First-principles data

1. CaMoN2 [P63/mmc, hexagonal]: optPBE-vdW (remark: without LO-TO splitting) highest optical phonon frequency at Γ 742 cm^-1
2. Cu2TlAlTe4 [I-42m]: r2SCAN+D3(BJ)-ATM formation energy per atom -0.27 eV/atom